Calculated properties

compound & symmetry & case & theory & remark & ΔE$_{sub}$ [eV] \\
\hline
NiAs-type SnCu & P63/mmc & Re substituting for Sn, 1 in 16 & r2SCAN & doubtful & 3.61 \\
2Ha-TaSe$_{2}$ & - & substitutional calcium on the tantalum site, sublattice concentration 1/8 & r2SCAN+D3(BJ) & - & 0.59 \\
tetragonal PbTiO$_{3}$ & P4mm & substitutional tellurium on the lead site, sublattice concentration 1/8 & r2SCAN+rVV10 & - & 3.93 \\
In$_{5}$AlP$_{4}$Sb$_{2}$ & P1 & substitutional germanium on the phosphorus site (site 2 of 4), sublattice concentration 1/8 & SevenNet-l3i5 (machine-learned potential) & - & 0.69 \\
Bi2Se3O10 & C2/c & Sb substituting for Se (3-fold site), 1 in 6 & r2SCAN & - & -0.39 \\
hexagonal TiB$_{2}$ & - & substitutional platinum on the titanium site, sublattice concentration 1/8 & MACE-MPA-0 (machine-learned potential) & - & 5.09 \\
In$_{6}$GaAs$_{7}$ & I-4m2 & substitutional mercury on the indium site (site 1 of 3), sublattice concentration 1/12 & r2SCAN & - & 1.55 \\
Sc$_{2}$Se$_{3}$ & C2/c & substitutional lead on the scandium site (site 1 of 2), sublattice concentration 1/12 & r2SCAN & - & 4.77 \\
Nb$_{3}$Ir & Pm-3n & substitutional antimony on the niobium site, sublattice concentration 1/24 & PBEsol & - & 0.55 \\
A15 Nb$_{3}$Al & - & substitutional rhenium on the aluminum site, sublattice concentration 1/8 & r2SCAN+SOC & - & -0.32 \\
RuLaBa2O6 & P-1 & Hf substituting for La, 1 in 4 & r2SCAN & not the ground state; doubtful & -1.25 \\
Ni$_{3}$N & P6$_{3}$22 & substitutional cobalt on the nickel site, sublattice concentration 1/18 & MACE-MPA-0 (machine-learned potential) & - & 0.08 \\
SrPdF$_{6}$ & R-3 & substitutional sulfur on the fluorine site, sublattice concentration 1/24 & r2SCAN & doubtful: it includes the strain energy of another functional's geometry & 3.37 \\
TiO2-II & Pbcn & Rh substituting for Ti, 1 in 8 & HSE06 & - & 7.81 \\
rutile GeO$_{2}$ & P4$_{2}$/mnm & substitutional bromine on the oxygen site, sublattice concentration 1/16 & MACE-MPA-0 (machine-learned potential) & - & 4.98 \\
Sc$_{4}$Cu$_{2}$GaAl & R-3m & substitutional zinc on the aluminum site, sublattice concentration 1/4 & PET-OMat-S (machine-learned potential) & - & 0.16 \\
In3Ga2AlSb6 & P-4m2 & Sn substituting for Ga, 1 in 4 & r2SCAN+SOC & doubtful: it includes the strain energy of another functional's geometry & 0.89 \\
Ta$_{2}$S$_{3}$ & P6$_{3}$22 & substitutional hafnium on the tantalum site (site 1 of 3), sublattice concentration 1/24 & HSE06 & doubtful: it includes the strain energy of another functional's geometry & -1.04 \\
Ag$_{2}$Bi$_{2}$O$_{2}$SSe & P4mm & substitutional tellurium on the sulfur site, sublattice concentration 1/4 & MACE-MPA-0+D3(BJ) (machine-learned potential) & - & 0.70 \\
CaLaPd$_{5}$P$_{2}$ & P4/mmm & substitutional yttrium on the lanthanum site, sublattice concentration 1/4 & r2SCAN-L & doubtful: it includes the strain energy of another functional's geometry & 0.30 \\
SrZnGa & P6$_{3}$/mmc & substitutional nickel on the zinc site, sublattice concentration 1/8 & r2SCAN & doubtful: it relaxed to a cell whose proportions differ from the given one's by over 8% & 0.40 \\
RbCl & R3m & substitutional bromine on the chlorine site (site 2 of 2), sublattice concentration 1/14 & r2SCAN & - & 0.34 \\
CdSiP2 & I-42d & Sb substituting for P, 1 in 16 & optB86b-vdW & doubtful: it includes the strain energy of another functional's geometry & 1.04 \\
isoferroplatinum (FePt$_{3}$) & - & substitutional zirconium on the iron site, sublattice concentration 1/8 & r2SCAN+rVV10 & not the ground state; doubtful: it includes the strain energy of another functional's geometry & -3.24 \\
Mg$_{4}$CuGa & I422 & substitutional silver on the magnesium site, sublattice concentration 1/16 & SevenNet-l3i5 (machine-learned potential) & - & -0.09 \\
Tl3ClBr2 & C2/m & I substituting for Cl, 1 in 5 & WC & doubtful: it includes the strain energy of another functional's geometry & 0.47 \\
Ge3N4 & I41/amd & Mo substituting for Ge (6-fold site), 1 in 12 & r2SCAN & - & 0.82 \\
NiAs-type TiS & - & substitutional indium on the titanium site, sublattice concentration 1/18 & rMS-RPBEl & doubtful: it includes the strain energy of another functional's geometry & 4.15 \\
Ba$_{2}$Au$_{3}$Si & Pmm2 & substitutional silver on the gold site (next to 2 Si), sublattice concentration 1/12 & PBEsol & - & 0.78 \\
Rb$_{2}$SeBr$_{4}$ & I4/mmm & substitutional tellurium on the bromine site, sublattice concentration 1/16 & PET-OMat-S (machine-learned potential) & - & 1.64 \\
Ba2Pd4CuSn3 & P-4m2 & Sr substituting for Ba, 1 in 8 & PET-OMAD-S (machine-learned potential) & - & -0.11 \\
ScZr$_{2}$PdCu$_{2}$Al$_{3}$ & Amm2 & substitutional gold on the palladium site, sublattice concentration 1/4 & SevenNet-l3i5 (machine-learned potential) & - & 0.66 \\